Calculated properties

PBEsol run on Pt7Ge4 (space group Imm2) finished: density of states within about 0.4 eV of the Fermi energy = 0.345 states/eV per atom
PBEsol run on LaRuSnSi (space group P21/m), keeping the LaRuGeSi lattice finished: density of states within about 0.2 eV of the Fermi energy = 0.396 states/eV per atom, GH = 66.69 GPa, aggregate Young's modulus Y (VRH) = 176.7 GPa, polycrystalline Poisson's ratio ν (Hill average) = 0.325, longitudinal acoustic velocity (polycrystalline average) = 5.554 km/s, S-wave velocity of the polycrystalline material = 2.827 km/s
GLLB-SC run on cadmium(II) fluoride (space group Pnma), keeping the CaF2 lattice finished: electron band mass = 0.43 m_e [experiment: unstrained CdF2 (Fm-3m): electron mass = 0.4 m_e]
r²SCAN+D3(BJ) run on Pd3SeS3Te2 (space group P3m1) finished: volume = 19.7 Å^3/atom
WC run on Hg2C (space group Fm-3m) finished: volume = 17.7 Å^3/atom
N12 run on Fe6GaSn (space group P-6m2) finished: volume = 12.4 Å^3/atom
PET-OMat-S (machine-learned potential) run on LuGa3 (space group I4/mmm) finished: lowest zone-centre optic mode frequency (negative when imaginary) = 58.02 cm^-1
revTPSS run on Sr2PdLiAs2 (space group P-6m2), uniaxially strained by +1% along [010] finished: density of states within about 0.2 eV of the Fermi energy = 0.522 states/eV per atom